DFT (LDA) predicts that calcium silicofluoride [Fm-3m] (on the lattice of CaTiF6) has a softest optical mode frequency at q = 0 (negative if unstable) of 92.55 cm-1, a mean clamped-ion dielectric constant of 1.819, a directionally averaged long-wavelength refractive index of 1.349 and a refractive index difference ne − no of 0.000.
DFT-PBEsol gives GeAl2ZrO6 [P-3m1] a softest optical mode frequency at q = 0 (negative if unstable) of -92.07 cm-1.
DFT (r2SCAN) gives CsNbS3 (cesium niobium sulfide) [Amm2] (remark: doubtful: it relaxed to a cell whose proportions differ from the given one's by over 8%) a softest optical mode frequency at q = 0 (negative if unstable) of 33.10 cm-1.
DFT-PBEsol predicts that TaV2C2 (tantalum vanadium carbide) [R-3m] has a softest optical mode frequency at q = 0 (negative if unstable) of 170.4 cm-1.